{"compound": "neptunium diarsenide", "space_group": "P4/nmm, no. 129", "method": "DFT (r2SCAN)", "average interband dielectric loss factor ε″ over the 800–2500 nm band": 29}